Simulation summary

| Crystal | Symmetry | Case | Functional | Remark | Substitution energy E$_{sub}$ [eV] |
|---|---|---|---|---|---|
| Nb$_{2}$MoRu$_{4}$Ag intermetallic | No. 123 | $\mathrm{Pd_{Ag}}$ center, site fraction 1/4 | PBEsol | doubtful | -0.9 |
| Nb$_{2}$V$_{2}$C$_{3}$ (niobium vanadium carbide) | No. 160 | $\mathrm{B_{C}}$ center (site 1 of 3), site fraction 1/12 | r2SCAN | - | 0.5 |
| Sr$_{5}$Zn$_{6}$ intermetallic | No. 12 | $\mathrm{Ga_{Zn}}$ center (site 3 of 3), site fraction 1/18 | PBEsol | - | -0.4 |
| LaYP2 | P4/mmm | Ba substituting for Y, 1 in 8 | PBEsol | - | 2.0 |
| Pt4SSe7 | P3m1 | Rh substituting for Pt (site 4 of 4), 1 in 12 | OFR2 | doubtful: it includes the strain energy of another functional's geometry | -0.3 |
| YBiO$_{3}$ (yttrium bismuth oxide) | No. 15 | $\mathrm{Sn_{Bi}}$ center, site fraction 1/8 | r2SCAN | - | 0.4 |
| Ca$_{2}$MgCu$_{3}$As$_{4}$ (calcium magnesium copper arsenide) | No. 115 | $\mathrm{Au_{Cu}}$ center (4-fold site), site fraction 1/12 | mBEEF | doubtful: it includes the strain energy of another functional's geometry | -0.4 |
| dihafnium silicide | No. 140 | $\mathrm{Zr_{Hf}}$ center, site fraction 1/16 | HSE06 | - | -0.1 |
| V$_{2}$Ir$_{3}$Al intermetallic | No. 123 | $\mathrm{Sn_{Al}}$ center, site fraction 1/4 | optB88-vdW | doubtful: it includes the strain energy of another functional's geometry | 3.3 |
| titanium(II) oxide | No. 189 | $\mathrm{Fe_{Ti}}$ center (6-fold site), site fraction 1/18 | SOGGA11 | doubtful: it includes the strain energy of another functional's geometry | 3.4 |
| ThSi2-type YSi2 | I41/amd | Pd substituting for Si, 1 in 20 | LDA | doubtful: it includes the strain energy of another functional's geometry | -2.3 |
| Rh$_{3}$CuAl$_{2}$ intermetallic | No. 123 | $\mathrm{Sn_{Al}}$ center, site fraction 1/8 | OFR2 | doubtful: it includes the strain energy of another functional's geometry | 1.5 |
| magnesium dicarbide | No. 136 | $\mathrm{Sn_{Mg}}$ center, site fraction 1/8 | PBEsol | - | 4.0 |
| Ba2BiTaO6 | R-3 | Zr substituting for Ba, 1 in 6 | HSE06 | - | 1.1 |
| MgW$_{2}$O$_{6}$ (magnesium tungsten oxide) | No. 31 | $\mathrm{Ca_{Mg}}$ center, site fraction 1/4 | r2SCAN | - | -1.7 |
| Sc3Zn2In | P4/mmm | W substituting for Sc (8-fold site), 1 in 12 | HSE06 | - | 2.6 |